Au(001) coating on ZrO₂(100) (polar orthorhombic hafnia type); r²SCAN+rVV10; spacing 2.23 Å
Ni(001) coating on HfO₂(111) (baddeleyite type); r²SCAN+rVV10; spacing 1.71 Å
Sb(0001) coating on rock salt-type SrO(001); r²SCAN+rVV10; spacing 3.39 Å
Zr(0001) on Hf-ended SrHfO3(010) (orthorhombic perovskite structure); r²SCAN+rVV10; spacing 1.51 Å
Zr(0001) coating on fluorite-type CaF₂(111); r²SCAN+rVV10; spacing 2.45 Å
Cu(001) coating on paratellurite-type TeO₂(101); r²SCAN+rVV10; spacing 1.89 Å
Pd(111) coating on bixbyite-type Sc₂O₃(110); r²SCAN+rVV10; spacing 1.96 Å
RuAl(110) on AlF3(10−10) (rhombohedral trifluoride structure); r²SCAN+rVV10; spacing 2.14 Å